DFT results

P42/nmc tetragonal Hf0.5Zr0.5O2, Ca on 3.12% of cation sites, compensating O vacancies on 1.56% of O sites, clamped to the polar phase's (001) plane at -1% biaxial strain, in its own lowest orientation, one quasi-random Zr16Hf15CaO63 cell / r²SCAN (remark: not checked against measurements) / shortest edge of the pseudocubic cell: 5.005 Å / middle edge of the pseudocubic cell: 5.107 Å / longest edge of the pseudocubic cell: 5.216 Å
hcp Ru(0001) interlayer of 2 atomic planes between fcc Cu(111) leads, listed from the bottom up, coherent, strained by up to 6.5%, close-packed rows parallel, the two leads aligned / r²SCAN (remark: an idealized interface; a layer is distorted or partly rebuilt) / interlayer spacing (between the Ru and the upper Cu): 2.32 Å / shortest Ru-Cu distance (between the Ru and the upper Cu): 2.55 Å
wurtzite AlN co-doped with Mg (25% of cation sites) and Ta (12.5% of cation sites), (0001) film at 0% biaxial strain, one quasi-random Al30Mg12Ta6N48 cell / DFT-LDA (remark: the same calculation in r2SCAN+rVV10 missed its lab check) / optical permittivity perpendicular to c: 5.13 / optical permittivity along c: 5.57
tetragonal (P42/nmc) HfO2, clamped to the polar phase's (001) plane at -3% biaxial strain, in its own lowest orientation / r2SCAN+rVV10 / mean Born effective charge of Hf: 5.28 e / mean Born effective charge of O: -2.64 e
Ni2Si [Pnma], Ge-on-Si substitution / RPBE + defect scattering theory (remark: not checked against measurements) / residual resistivity in the dilute limit (averaged over directions): 0.351 μΩ cm per at.%
non-crystalline In–Ga–Zn oxide with [In]:[Ga]:[Zn] = 1:2:1, In atom (neighbours O at 2.10, 2.10, 2.11, 2.13 and 2.20 Å; nearest metal Ga at 2.98 Å; 5.59 Å from the defect) at an O vacancy holding one H (charge 0; as H on metal; the missing O was bonded to 1 In, 1 Ga and 1 Zn; nearest metals Ga at 1.8 Å, In at 2.1 Å, Zn at 2.5 Å, Ga at 2.9 Å and Zn at 3.1 Å) / HSE06 on r2SCAN geometries (remark: not checked against measurements; a learned potential made the glass; it may ionize in a larger cell; this method's Ga and In couplings were 30 to 70% too small in two measured radicals; the isotropic part lacks core polarization; this form is never the stable one in HSE06) / isotropic ¹¹⁵In hyperfine coupling: 184 MHz / principal ¹¹⁵In hyperfine value (smallest in size): 178 MHz / principal ¹¹⁵In hyperfine value (middle in size): 179 MHz / principal ¹¹⁵In hyperfine value (largest in size): 196 MHz
the gas-phase reaction BiMe2(iPr) → BiMe2 + iPr / a collision-limit estimate on ωB97M-V//PBE0-D3(BJ) (remark: not checked against measurements) / log10 of an upper bound on the high-pressure rate constant in s⁻¹ (200 °C): -0.9 / log10 of an upper bound on the high-pressure rate constant in s⁻¹ (300 °C): 2.7 / log10 of an upper bound on the high-pressure rate constant in s⁻¹ (400 °C): 5.2
Q³ α-cristobalite SiO2(101) surface (4.9 SiOH nm⁻²), band of the torsion of OH bonded to Si (mixed with the Si-O stretch of OH bonded to Hf and Si; bend of OH bonded to Hf; one mode per cell) at the reacting site after the step O-HfCl3* + H2O → O-HfCl2(OH)* + HCl (earlier: HfCl4 binds at O-H and loses Cl as HCl), 1.6 nm² cell / r2SCAN+rVV10 (remark: not checked against measurements; the product may have lower forms) / infrared intensity (per cell, field normal to the surface): 7.3 km/mol
polar Pca2₁ HfO2 containing Er on 6.25% of cation sites together with compensating O-site vacancies on 1.56% of O sites, (111) film at 0% biaxial strain, one quasi-random Hf30Er2O63 cell / r2SCAN+rVV10 / density: 10.383 g/cm³ / effective polar phonon frequency: 305 cm-1
amorphous InGaZnO4 (cooled at 3 K/ps), O atom (neighbours Ga at 1.84 Å (which has 4 O), Ga at 1.85 Å (4 O), Zn at 2.06 Å (5 O); H at 2.27 Å; 2.27 Å from the defect) at an O vacancy holding one H (charge -1; as H on metal; the missing O was bonded to 3 In; nearest metals In at 1.9 Å, In at 1.9 Å, In at 2.0 Å, Zn at 2.9 Å and Ga at 3.5 Å) / HSE06 ΔSCF on r2SCAN geometries (remark: not checked against measurements; a learned potential made the glass; metals trap two of the electrons, and in HSE06 such forms are almost never as stable as charge +1; includes a lasting rearrangement of the glass; without the cell's charged background, about 0.2 eV higher per unit of positive charge) / core-level O 1s binding-energy shift (relative to its element's mean in the defect-free film): -0.09 eV
GeSi3 [P-4m2], Rh on Ge's site, an ordered alloy / HSE (remark: this method missed its lab check on levels) / zero phonon line (electron capture at charge +1): 0.50 eV / relaxation energy (electron capture at charge +1): 0.15 eV / mean phonon energy (electron capture at charge +1): 31 meV / lower bound on the Huang Rhys factor (electron capture at charge +1): 4.7 / classical barrier to nonradiative capture (electron capture at charge +1): 0.21 eV / emission peak if radiative (electron capture at charge +1): 0.35 eV
NaCl-type ZnO with Ca substituting 8.33% of the cations, stress-free, one quasi-random Zn44Ca4O48 cell / GGA-PBEsol (remark: the same calculation in r2SCAN+rVV10 missed its lab check) / energy relative to the wurtzite phase: 178.1 meV per formula unit
clean p(2×2)-reconstructed Ge(100) surface with asymmetric (buckled) dimers after uptake of 0.8 HF/nm², removal of one surface atom as GeF(g), 1.28 nm² cell / RPBE//r2SCAN+rVV10 (remark: not checked against measurements; an upper bound) / removal energy (at the easiest site found, with any ligands taken from the surface): 3.41 eV
hydrogen at an interstitial site near the junction of monoclinic-phase HfO2(001) and amorphous SiO2, 4.4 Å into the amorphous SiO2 from interface 2, bonded to 1 O at charge +1, bonded to 1 Si at charge -1 / HSE (remark: one site in one model) / net spin moment (charge state -1): 0.00 μB / length of the H atom's shortest bond, to Si (charge state -1): 1.459 Å / intrinsic atomic orbital (IAO) charge of the H atom (charge state -1): -0.18 e
4H-SiC [P63mc], Ca on Si's site, 4H polytype, quasi-cubic (k) Si site, charge +1, 3 unpaired electrons, no free-carrier scattering, averaged over directions / r2SCAN + T-matrix and Boltzmann transport (remark: this method missed its lab check on dopants that give free carriers; the defect's scattering is probably a little low; leaves out scattering by the defect's spin or reorientation) / lattice thermal conductivity at 300 K (1e17 defects/cm³): 424 W/(m K) / lattice thermal conductivity at 300 K (1e18 defects/cm³): 395 W/(m K) / lattice thermal conductivity at 300 K (1e19 defects/cm³): 305 W/(m K) / lattice thermal conductivity at 300 K (1e20 defects/cm³): 156 W/(m K)
hexagonal ReB2 / PBEsol + Boltzmann transport (remark: the same calculation in r2SCAN missed its lab check) / electron mean free path at 295 K, as ρλ over the phonon-limited resistivity (along a): 14.6 nm / electron mean free path at 295 K, as ρλ over the phonon-limited resistivity (along c): 22.6 nm / current-weighted electron mean free path at 295 K (along a): 15.6 nm / current-weighted electron mean free path at 295 K (along c): 25.2 nm
p(2×1)-O/Mo(110) (0.5 ML, threefold hollow), surface Mo atom (bonded to H, O and 10 Mo, and to As of the adsorbate; 1.1 Å below the adsorbate-free surface's top heavy atom; one of 2 alike) beside reacted AsH3 (split into AsH (on Mo) and 2 × H (on Mo)), coverage 0.89 per nm² / PBEsol ΔSCF on r2SCAN+rVV10 geometries (remark: its lab check passed, but had no case like this; other products may be lower) / core-level Mo 3d5/2 binding energy (from the Fermi level, calibrated to one measured line): 228.01 eV / core-level Mo 3d5/2 binding-energy shift (relative to the substrate's own line): 0.12 eV
clean (0001)-oriented α-Al2O3 surface, C atom (in C4H12NSi; bonded to 3 H and Si; C-Si 1.86 Å) of the adsorbed product of the step SiMe2(NMe2)2 → SiMe2(NMe2)* + NMe2*, coverage 0.73 per nm² / HSE06 ΔSCF on r2SCAN+rVV10 geometries (remark: not checked against measurements; the product may have lower forms) / core-level C 1s binding-energy shift (relative to C bonded to 3 H and Si in gaseous SiMe2(NMe2)2): -0.51 eV
clean buckled-dimer Si(100)-p(2×2), reaction HfCl4 → HfCl3* + Cl* (dissociative adsorption), 1.18 nm² cell / r2SCAN+rVV10 / zero-point correction to the reaction energy (from the separated reactants to the product): 0.04 eV
attack of aqueous HF on Ge(SiH3)2F–H (molecular model of SiGe) with Ge–H bond rupture, 3 further explicit waters, etchant at 1 mol/L, associative path / ωB97M-V/SMD//B3LYP-D4 (remark: this method missed its lab check; in ωB97M-V/SMD it lies below a neighboring minimum, so is no barrier from that side) / Gibbs energy of the first transition state relative to the separated reactants (Ge-F forms and H transfer, 25 °C): 36.2 kJ/mol
bulk LiF [Fm-3m], etch reaction LiF(s) + HI(g) → LiI(g) + HF(g) / RPBE//r2SCAN+rVV10 (remark: only r2SCAN+rVV10 has a lab check's verdict) / overall reaction energy per atom removed: 1.91 eV
gas-phase reaction Ru(dmbd)(CO)2 + SiH3NHSiH3 → RuH(N(SiH3)2)(dmbd)(CO)2, second reactant: a molecular model of an imide bridge; surface modeled: silicon nitride; dmbd: 2,3-dimethylbutadiene / ωB97X-D3(BJ) / Hirshfeld charge on the Ru in the first reactant: 0.30 e / H-N distance (reacting bond in the second reactant): 1.01 Å / H-N Mayer bond order (reacting bond in the second reactant): 0.91
bare Cu(111), reaction [C6H5N]H* + RuO4 → [C6H5N]ORuO2(OH)* at a full inhibitor layer of aniline (bound by aniline → C6H6N* + ½ H2; 5.4 per nm²), less one molecule per cell,, 1.48 nm² cell / r2SCAN+rVV10 (remark: not checked against measurements) / transition-state energy (relative to the separated reactants): 0.28 eV / reaction energy (from the separated reactants to the adsorbed products): -1.76 eV
CoZn13 [C2/m], r2SCAN structure, axes c < b < a / r²SCAN / mean Fermi velocity: 9.34 ×10⁵ m/s
orthorhombic antipolar ZrO2 (space group No. 61, Pbca) containing lead on 9.38% of its cation sites and charge-balancing oxygen vacancies on 4.69% of its O sites, stress-free, one quasi-random Zr29Pb3O61 cell / DFT-LDA (remark: not checked against measurements) / shortest edge of the pseudocubic cell: 4.966 Å / middle edge of the pseudocubic cell: 5.099 Å / longest edge of the pseudocubic cell: 5.247 Å
bare anatase TiO2(101), ordered monolayer of the thiol C11H24OS (R-SH → RS* + H*, R = 11-hydroxyundecyl, H* on a surface anion), 3.45 molecules per nm², 2 per cell / rev-vdW-DF2 (remark: this kind of calculation missed its lab check; such tilts were far too large; protons moved, so the layer isn't quite the equation's product) / mean tilt of the tails from the surface normal: 50.5 degrees
unsupported 8-cation-layer (011) slab cleaved from ferroelectric o-ZrO2 (Pca21), polar axis c, with 3 HCl taken up on each face per 38 Å² cell / r2SCAN+rVV10 (remark: not checked against measurements; it may have no barrier to the lower form; only metastable) / mean bond length of OH bound to 2 cations (at the polarization's positive face): 2.15 Å / mean Bader charge of OH bound to 2 cations (at the polarization's positive face): -0.72 e / mean bond length of OH bound to 3 cations (at the polarization's positive face): 2.25 Å / mean Bader charge of OH bound to 3 cations (at the polarization's positive face): -0.68 e
gas-phase ion-pair formation e⁻ + SiEt2Cl → SiEtCl⁻ + C2H5⁺ + e⁻ / r2SCAN-D4//ωB97X-D3(BJ) (remark: not checked against measurements) / thermochemical threshold energy at 0 K: 9.51 eV
the gas-phase dissociative electron attachment e⁻ + Si(NEtMe)(OMe)3 → Si(NEtMe)(OMe)2⁻ + OCH3 / B2GP-PLYP-D3(BJ)//ωB97X-D3(BJ) (remark: not checked against measurements) / thermochemical threshold energy at 0 K: 4.06 eV
dimethylaminotrimethylsilane (DMATMS) inhibitor on uncovered Pt(111), coverage 0.94 per nm², intact / vdW-DF2 (remark: the same calculation in r2SCAN+rVV10 missed its lab check) / adsorption energy (negative if bound): -0.89 eV
pair of neutral Li and Si atoms in vacuum, lowest electronic state found, relative to the separate atoms / scalar-relativistic Hartree-Fock (remark: not checked against measurements) / interaction energy (0.05 Å apart): 8694.6 eV / interaction energy (0.07 Å apart): 5576.5 eV / interaction energy (0.1 Å apart): 3342.4 eV / interaction energy (0.125 Å apart): 2356.1 eV / interaction energy (0.15 Å apart): 1738.3 eV / interaction energy (0.2 Å apart): 1047.1 eV
first transition state in the aqueous cleavage of the P-O bond of PO(OH)2-OPO(OH)2 (a cluster model of phosphosilicate glass) by F⁻, 3 further explicit waters, etchant at 1 mol/L, associative path; at this point: P-F forms and H transfer / ωB97M-V/SMD//B3LYP-D4 / P-O Wiberg bond order (bond to the leaving group): 0.58 / intrinsic atomic orbital charge on the central P: 2.23 e / intrinsic atomic orbital charge on the leaving O: -0.96 e / P-F Wiberg bond order (forming bond): 0.29